## rhombohedral ScYN2 (No. 166), (10-14) surface plane
r2SCAN results
IP: 3.4 eV

## cubic TaPdBaRbO6 (No. 216)
r²SCAN+rVV10 results
G: 113 GPa
E: 279 GPa

## VFeRuAl (F-43m), start: HSE06
GW (G0W0 from HSE06) results
computed bandgap: 0.0 eV

## monoclinic NbO2 (No. 14), (110) surface plane
r2SCAN results
surface formation energy: 1.1 J/m²

## orthorhombic In2CaSe4 (No. 66)
HSE06+D3 results
E_form: -1.1 eV/atom

## tetragonal AgKS (No. 129)
rev-vdW-DF2 results
average volume per atom: 23 A^3/atom

## trigonal Mg2Sc (No. 164), compare: mixture
PBEsol against the same mixture results
formation energy with respect to competing phases (PBEsol): 31 meV atom⁻¹

## monoclinic Hf2Sc4C5 (No. 12)
PBEsol results
magnetic moment: 0.0 μB/atom

## Ca3NiP2 (Pnma)
r2SCAN results
E_form: -1.1 eV/atom

## CuNiVO4 (Cmcm), (010) surface, slab: large
learned potential, on a structure that it relaxed and DFT didn't results
ML-potential ΔE_ads(CO) on the ML-relaxed, not DFT-relaxed, structure: -0.77 eV

## HfP2S6 (R3)
r²SCAN+rVV10 results
magnetic moment: 0.0 μB/atom

## cubic Ga5Sc3O12 (No. 230)
r2SCAN results
bulk modulus B_0: 182 GPa

## SrLu2O4 (Pnma)
HSE06 results
computed minimum direct energy gap: 5.30 eV
computed E_g (with SOC): 5.28 eV

## CaMgAlPN4 (Pc)
r2SCAN results
ε_∞ (r2SCAN): 4.28

## orthorhombic MoZn3N4 (No. 31), neutral vacancy on the N sublattice, N-rich chemical potentials
r2SCAN results
energy of formation: 2.8 eV

## monoclinic Al2CuLiSe2S2 (No. 5)
HSE06 results
computed bandgap: 3.3 eV